DFT results

| Formula | Case | Functional | Remark | Result |
|---|---|---|---|---|
| antipolar o-ZrO2 (Pbca) | clamped to the polar phase's (011) plane at -3% biaxial strain, in its own lowest orientation | HSE06 on r2SCAN+rVV10 geometries | not checked against measurements | relative energy with respect to the ferroelectric Pca2_1 film -14.0 meV per formula unit |
| hydroxylated α-cristobalite SiO2(101) (single silanols, 4.9 OH/nm²) | reaction O-Zr(C5H5)(OH)2* + H2O → O-Zr(OH)3* + CpH (co-reactant's ligand exchange; following O-H* + ZrCp(NMe2)3 → O-Zr(C5H5)(NMe2)2* + HNMe2 and then O-Zr(C5H5)(NMe2)2* + H2O → O-Zr(C5H5)(NMe2)(OH)* + HNMe2 and then O-Zr(C5H5)(NMe2)(OH)* + H2O → O-Zr(C5H5)(OH)2* + HNMe2; the grafted Zr is bonded to one O of the surface), 1.63 nm² cell | transition-state theory on r2SCAN+rVV10 | this method missed its lab check on barriers; a higher saddle may lie on the way; a lower path may exist | log_10 r for barrier crossing from the gas phase (r in s⁻¹ per unoccupied site, p = 1 Torr, T = 100 °C) -0.6; log_10 r for barrier crossing from the gas phase (r in s⁻¹ per unoccupied site, p = 1 Torr, T = 200 °C) 0.0; log_10 r for barrier crossing from the gas phase (r in s⁻¹ per unoccupied site, p = 1 Torr, T = 300 °C) 0.4; log_10 r for barrier crossing from the gas phase (r in s⁻¹ per unoccupied site, p = 1 Torr, T = 400 °C) 0.6; decadic logarithm of the unimolecular rate constant (s⁻¹) for reaction of the adsorbed complex at 100 °C 0.2; decadic logarithm of the unimolecular rate constant (s⁻¹) for reaction of the adsorbed complex at 200 °C 2.9 |